Relaxed structures from a DFT study of the reaction O-H* + SiHMe3 → O-SiMe3* + H2 (first ligand exchange) on α-cristobalite SiO2(101) with 4.9 single silanols per nm²

They can include metastable forms, forms that only their symmetry keeps from distorting, and reference structures, such as a clean host or a free molecule. Many lattices were held, and may come from another functional. Learned potentials proposed many of the starting structures, and made any amorphous part.

A slab (3 C, 24 H, 64 O and 33 Si atoms), relaxed in r2SCAN+rVV10 with the first 40 atoms held:
124
Lattice="12.8567 0 0 -2.0524 12.6918 0 0 0 25" pbc="T T F"
H 7.08 2.814 6
H 3.353 5.987 6
H -0.375 9.16 6
H 8.755 12.333 6
H 1.73 0.184 6.474
H 10.859 3.357 6.474
H 7.132 6.53 6.474
H 3.405 9.703 6.474
O 5.86 1.102 7.332
O 2.133 4.275 7.332
O 11.262 7.448 7.332
O 7.535 10.621 7.332
Si 6.589 2.542 7.355
Si 2.862 5.715 7.355
Si -0.866 8.888 7.355
Si 8.264 12.061 7.355
Si 2.254 0.295 7.843
O 9.267 0.518 7.774
Si 11.383 3.467 7.843
O 5.539 3.691 7.774
Si 7.656 6.64 7.843
O 1.812 6.864 7.774
Si 3.929 9.813 7.843
O 10.941 10.037 7.774
O 0 2.816 7.898
O 9.129 5.989 7.898
O 5.402 9.162 7.898
O 1.675 12.335 7.898
Si 5.232 0.017 8.345
O 2.383 1.84 8.29
Si 1.505 3.19 8.345
O 11.512 5.013 8.29
Si 10.634 6.363 8.345
O 7.785 8.186 8.29
Si 6.907 9.536 8.345
O 4.058 11.358 8.29
O 7.806 2.577 8.414
O 4.078 5.75 8.414
O 0.351 8.923 8.414
O 9.481 12.096 8.414
Si 10.776 11.238 8.849
Si 9.108 1.72 8.854
O 10.409 2.677 8.864
Si 5.379 4.894 8.853
O 6.682 5.848 8.865
Si 1.65 8.065 8.853
O 2.954 9.02 8.867
O -0.773 12.188 8.868
O 5.248 0.623 9.844
O 1.53 3.834 9.822
O 10.669 7.012 9.819
O 6.929 10.18 9.822
O 10.529 10.662 10.335
O 8.937 1.153 10.356
O 5.193 4.329 10.358
O 1.45 7.488 10.351
O 0.123 2.128 11.235
O 9.213 5.331 11.208
O 5.456 8.521 11.223
Si 4.611 0.396 11.309
Si 0.869 3.566 11.263
Si 9.99 6.752 11.253
Si 6.254 9.933 11.262
O 1.741 11.69 11.319
O 3.611 1.627 11.635
O -0.173 4.754 11.604
O 8.96 7.946 11.588
O 5.246 11.145 11.603
Si 9.416 1.367 11.891
Si 5.676 4.549 11.89
Si 1.921 7.686 11.888
Si 11.042 10.832 11.859
O -0.349 10.178 12.004
O 10.889 0.759 12.142
O 7.147 3.937 12.134
O 3.398 7.082 12.122
O 9.53 2.935 12.271
O 5.788 6.116 12.269
O 2.024 9.244 12.297
O -1.664 12.389 12.271
O 5.775 0.409 12.432
Si 12.445 1.097 12.378
O 2.033 3.612 12.386
Si 8.696 4.311 12.366
O 11.147 6.765 12.385
Si 4.939 7.486 12.366
O 7.415 9.93 12.388
Si 1.164 10.612 12.383
Si -0.397 5.888 12.742
Si 8.729 9.06 12.745
O 8.36 0.595 12.833
Si 3.362 2.768 12.756
O 4.628 3.768 12.846
O 0.879 6.879 12.833
O 10.004 10.055 12.83
Si 5.064 12.253 12.779
O -0.159 1.783 13.837
O 8.923 5.028 13.815
O 5.127 8.194 13.824
O 1.272 11.253 13.855
H 0.762 1.775 14.141
O 2.986 2.092 14.192
H 9.827 4.978 14.161
O -0.756 5.176 14.164
H 6.029 8.201 14.176
O 8.394 8.324 14.158
H 4.803 10.574 14.216
O 4.921 11.532 14.221
H -0.384 4.302 14.328
H 8.698 7.413 14.262
H 3.522 1.355 14.505
H -0.678 9.043 14.859
H 2.493 8.746 15.195
H -1.441 10.591 15.229
Si 1.031 10.743 15.425
C -0.631 9.915 15.52
C 2.388 9.57 15.907
H 3.351 10.084 15.973
H 2.352 0.293 16.231
H 4.118 0.095 16.359
H -0.838 9.568 16.537
C 1.1 12.279 16.472
H 2.182 9.131 16.889
H 1 12.027 17.532

A slab (3 C, 24 H, 64 O and 33 Si atoms), relaxed in r2SCAN+rVV10 with the first 40 atoms held:
124
Lattice="12.8567 0 0 -2.0524 12.6918 0 0 0 25" pbc="T T F"
H 7.08 2.814 6
H 3.353 5.987 6
H -0.375 9.16 6
H 8.755 12.333 6
H 1.73 0.184 6.474
H 10.859 3.357 6.474
H 7.132 6.53 6.474
H 3.405 9.703 6.474
O 5.86 1.102 7.332
O 2.133 4.275 7.332
O 11.262 7.448 7.332
O 7.535 10.621 7.332
Si 6.589 2.542 7.355
Si 2.862 5.715 7.355
Si -0.866 8.888 7.355
Si 8.264 12.061 7.355
Si 2.254 0.295 7.843
O 9.267 0.518 7.774
Si 11.383 3.467 7.843
O 5.539 3.691 7.774
Si 7.656 6.64 7.843
O 1.812 6.864 7.774
Si 3.929 9.813 7.843
O 10.941 10.037 7.774
O 0 2.816 7.898
O 9.129 5.989 7.898
O 5.402 9.162 7.898
O 1.675 12.335 7.898
Si 5.232 0.017 8.345
O 2.383 1.84 8.29
Si 1.505 3.19 8.345
O 11.512 5.013 8.29
Si 10.634 6.363 8.345
O 7.785 8.186 8.29
Si 6.907 9.536 8.345
O 4.058 11.358 8.29
O 7.806 2.577 8.414
O 4.078 5.75 8.414
O 0.351 8.923 8.414
O 9.481 12.096 8.414
Si 9.107 1.721 8.851
O 10.408 2.676 8.864
Si 5.378 4.89 8.852
O 6.679 5.849 8.865
Si 1.651 8.065 8.854
O 2.954 9.02 8.866
Si 10.781 11.238 8.854
O -0.773 12.194 8.866
O 5.254 0.662 9.821
O 1.528 3.835 9.823
O 10.663 7.014 9.819
O 6.894 10.166 9.833
O 5.188 4.293 10.342
O 8.927 1.152 10.352
O 1.452 7.489 10.351
O 10.586 10.671 10.356
O 0.059 2.179 11.234
O 9.154 5.384 11.217
O 1.736 11.691 11.23
Si 4.573 0.419 11.256
Si 0.848 3.595 11.26
Si 9.968 6.785 11.25
O 5.437 8.556 11.318
Si 6.237 9.963 11.294
O 3.544 1.625 11.574
O -0.17 4.806 11.585
O 8.968 8.009 11.57
O 5.248 11.198 11.625
Si 9.394 1.404 11.882
Si 5.651 4.523 11.878
Si 1.919 7.697 11.89
Si 11.056 10.887 11.893
O 7.126 3.923 12.147
O 3.382 7.073 12.141
O -0.328 10.279 12.14
O 10.853 0.777 12.166
O 9.529 2.975 12.23
O 5.766 6.095 12.217
O 2.041 9.265 12.261
O -1.683 12.454 12.268
O 5.721 0.451 12.392
Si 12.405 1.147 12.382
O 2.004 3.612 12.395
Si 8.668 4.335 12.361
O 11.118 6.782 12.389
Si 4.924 7.462 12.408
O 7.421 9.984 12.399
Si 1.221 10.65 12.368
Si 3.326 2.74 12.732
Si -0.413 5.921 12.738
Si 8.735 9.108 12.741
O 8.321 0.664 12.837
O 4.597 3.738 12.825
O 0.851 6.924 12.833
O 10.006 10.105 12.845
Si 5.018 12.327 12.769
O -0.208 1.842 13.839
O 8.905 5.026 13.821
O 1.461 11.342 13.83
O 5.11 8.039 13.912
O 2.987 1.997 14.145
H 9.816 4.991 14.149
O -0.771 5.185 14.148
O 8.401 8.349 14.143
H 0.703 1.805 14.167
H 8.711 7.44 14.244
H 6.019 8.184 14.207
H 2.352 11.229 14.189
O 4.77 11.644 14.2
H 3.329 1.101 14.258
H -0.403 4.305 14.295
H 7.716 12.011 14.984
H 7.401 10.33 15.437
H 7.65 1.517 15.732
C 7.202 11.371 15.708
Si 5.384 11.745 15.751
H 6.063 1.034 16.341
H 4.517 9.497 16.265
C 7.129 0.785 16.358
C 4.433 10.484 16.729
H 7.659 11.548 16.688
H 3.369 10.737 16.788
H 7.483 0.917 17.385
H 4.807 10.409 17.754

A slab (3 C, 24 H, 64 O and 33 Si atoms), relaxed in r2SCAN+rVV10 with the first 40 atoms held:
124
Lattice="12.8567 0 0 -2.0524 12.6918 0 0 0 25" pbc="T T F"
H 7.08 2.814 6
H 3.353 5.987 6
H -0.375 9.16 6
H 8.755 12.333 6
H 1.73 0.184 6.474
H 10.859 3.357 6.474
H 7.132 6.53 6.474
H 3.405 9.703 6.474
O 5.86 1.102 7.332
O 2.133 4.275 7.332
O 11.262 7.448 7.332
O 7.535 10.621 7.332
Si 6.589 2.542 7.355
Si 2.862 5.715 7.355
Si -0.866 8.888 7.355
Si 8.264 12.061 7.355
Si 2.254 0.294 7.843
O 9.266 0.518 7.774
Si 11.383 3.467 7.843
O 5.539 3.691 7.774
Si 7.656 6.64 7.843
O 1.812 6.864 7.774
Si 3.929 9.813 7.843
O 10.942 10.037 7.774
O 0 2.816 7.898
O 9.129 5.989 7.898
O 5.402 9.162 7.898
O 1.675 12.335 7.898
Si 5.232 0.017 8.345
O 2.383 1.84 8.29
Si 1.505 3.19 8.345
O 11.512 5.013 8.29
Si 10.634 6.363 8.345
O 7.785 8.186 8.29
Si 6.907 9.536 8.345
O 4.058 11.358 8.29
O 7.806 2.577 8.414
O 4.078 5.75 8.414
O 0.351 8.923 8.414
O 9.48 12.096 8.414
Si 10.775 11.238 8.849
Si 9.108 1.719 8.855
O 10.409 2.677 8.865
Si 5.38 4.894 8.854
O 6.682 5.849 8.866
Si 1.651 8.066 8.854
O 2.954 9.02 8.867
O -0.774 12.188 8.869
O 5.256 0.63 9.841
O 1.528 3.824 9.829
O 10.668 7.012 9.819
O 6.928 10.181 9.822
O 10.519 10.656 10.332
O 8.935 1.15 10.356
O 5.192 4.334 10.359
O 1.456 7.489 10.352
O 9.211 5.328 11.207
O 5.459 8.519 11.225
Si 4.603 0.397 11.298
O 0.101 2.135 11.25
Si 0.864 3.564 11.271
Si 9.986 6.75 11.251
Si 6.254 9.933 11.262
O 1.727 11.694 11.282
O 3.608 1.631 11.622
O -0.164 4.765 11.61
O 8.953 7.944 11.585
O 5.243 11.142 11.605
Si 9.405 1.364 11.894
Si 5.672 4.552 11.892
Si 1.922 7.7 11.89
Si 11.036 10.827 11.854
O -0.354 10.174 11.993
O 7.143 3.941 12.139
O 3.397 7.095 12.137
O 10.876 0.75 12.154
O 9.524 2.931 12.271
O 5.783 6.118 12.278
O 2.026 9.261 12.284
O -1.672 12.385 12.258
O 5.756 0.396 12.433
Si 12.432 1.09 12.385
O 2.024 3.597 12.4
Si 8.693 4.31 12.366
O 11.141 6.767 12.385
Si 4.939 7.492 12.373
O 7.416 9.933 12.388
Si 1.157 10.625 12.359
Si -0.397 5.901 12.743
Si 8.727 9.057 12.742
O 8.341 0.597 12.832
Si 3.362 2.761 12.756
O 4.622 3.77 12.843
O 0.875 6.897 12.832
O 10.007 10.045 12.831
Si 5.05 12.249 12.78
O 8.925 5.029 13.814
O 5.143 8.205 13.828
O 1.262 11.295 13.815
O -0.169 1.753 13.853
H 0.752 1.74 14.156
O 3.016 2.068 14.191
H 9.829 4.977 14.159
O -0.755 5.2 14.17
H 6.05 8.203 14.169
O 8.389 8.319 14.154
H 4.856 10.565 14.228
O 4.897 11.529 14.222
H 8.688 7.406 14.255
H -0.339 4.354 14.371
H 3.574 1.336 14.477
H 1.249 8.406 15.123
H -1.298 10.083 15.118
H 2.833 9.143 15.374
Si 1.036 10.858 15.409
H -1.251 11.807 15.491
C 1.785 9.178 15.685
C -0.795 10.84 15.729
H 2.916 12.324 16.032
H 3.417 0.421 16.424
C 1.904 12.159 16.416
H 1.741 8.903 16.744
H -1.017 10.617 16.777
H 1.997 11.845 17.46

A slab (3 C, 24 H, 64 O and 33 Si atoms), relaxed in r2SCAN+rVV10 with the first 40 atoms held:
124
Lattice="12.8567 0 0 -2.0524 12.6918 0 0 0 25" pbc="T T F"
H 7.08 2.814 6
H 3.353 5.987 6
H -0.375 9.16 6
H 8.755 12.333 6
H 1.73 0.184 6.474
H 10.859 3.357 6.474
H 7.132 6.53 6.474
H 3.405 9.703 6.474
O 5.86 1.102 7.332
O 2.133 4.275 7.332
O 11.262 7.448 7.332
O 7.535 10.621 7.332
Si 6.589 2.542 7.355
Si 2.862 5.715 7.355
Si -0.866 8.888 7.355
Si 8.264 12.061 7.355
Si 2.254 0.295 7.843
O 9.267 0.518 7.774
Si 11.383 3.467 7.843
O 5.539 3.691 7.774
Si 7.656 6.64 7.843
O 1.812 6.864 7.774
Si 3.929 9.813 7.843
O 10.941 10.037 7.774
O 0 2.816 7.898
O 9.129 5.989 7.898
O 5.402 9.162 7.898
O 1.675 12.335 7.898
Si 5.232 0.017 8.345
O 2.383 1.84 8.29
Si 1.505 3.19 8.345
O 11.512 5.013 8.29
Si 10.634 6.363 8.345
O 7.785 8.186 8.29
Si 6.907 9.536 8.345
O 4.058 11.358 8.29
O 7.806 2.577 8.414
O 4.078 5.75 8.414
O 0.351 8.923 8.414
O 9.481 12.096 8.414
Si 10.775 11.238 8.848
Si 9.109 1.72 8.853
O 10.409 2.678 8.864
Si 5.379 4.893 8.855
O 6.682 5.848 8.865
Si 1.65 8.066 8.854
O 2.955 9.02 8.867
O -0.772 12.187 8.868
O 5.255 0.617 9.845
O 1.531 3.832 9.824
O 10.671 7.012 9.819
O 6.925 10.176 9.825
O 10.517 10.662 10.333
O 8.941 1.152 10.355
O 5.191 4.329 10.359
O 1.447 7.5 10.355
O 0.134 2.118 11.238
O 9.211 5.33 11.204
O 5.469 8.513 11.238
Si 4.618 0.383 11.308
Si 0.875 3.559 11.266
Si 9.992 6.748 11.252
Si 6.261 9.929 11.27
O 1.753 11.674 11.321
O 3.612 1.61 11.626
O -0.171 4.741 11.612
O 8.965 7.944 11.589
O 5.251 11.138 11.618
Si 9.423 1.37 11.888
Si 5.674 4.54 11.893
Si 1.921 7.685 11.893
Si 11.042 10.826 11.852
O -0.349 10.168 11.976
O 10.895 0.758 12.143
O 7.148 3.931 12.131
O 3.399 7.081 12.112
O 9.538 2.937 12.266
O 5.782 6.105 12.282
O 2.017 9.238 12.33
O -1.659 12.38 12.27
O 5.776 0.396 12.436
Si 12.452 1.09 12.38
O 2.043 3.605 12.386
Si 8.696 4.309 12.362
O 11.15 6.756 12.383
Si 4.937 7.478 12.373
O 7.427 9.93 12.39
Si 1.154 10.608 12.384
Si -0.397 5.879 12.744
Si 8.737 9.056 12.748
O 8.365 0.603 12.83
Si 3.365 2.747 12.752
O 4.63 3.749 12.846
O 0.884 6.863 12.83
O 10.014 10.049 12.833
Si 5.076 12.256 12.787
O -0.15 1.768 13.841
O 8.921 5.028 13.811
O 5.104 8.178 13.837
O 1.223 11.266 13.854
H 0.774 1.771 14.139
O 2.997 2.044 14.178
H 9.822 4.973 14.162
O -0.758 5.179 14.17
H 6.004 8.218 14.19
O 8.408 8.322 14.162
O 4.967 11.561 14.243
H 8.7 7.406 14.26
H 4.725 10.629 14.275
H 3.43 1.207 14.378
H -0.366 4.318 14.357
H 0.022 8.497 14.719
H -1.284 9.677 14.902
C -0.334 9.337 15.325
Si 0.932 10.698 15.401
H 2.949 9.27 15.472
H -0.614 12.563 15.904
C 2.536 10.072 16.094
H 3.279 10.872 16.159
H -0.536 8.952 16.329
C 0.287 12.149 16.368
H 3.076 0.262 16.464
H 2.395 9.664 17.1
H 0.018 11.842 17.384
